DFT-HSE06 run on 4H-SiC (space group P63mc), As on Si's site next to N on C's site, in its lowest form at each charge (remark: a charge isn't stable at this strain; not checked against measurements) finished: (+1/0) charge transition level above the VBM at -1.5% hydrostatic volume change = 1.829 eV, (+1/0) charge transition level above the VBM at -2% biaxial strain in the (001) plane = 1.827 eV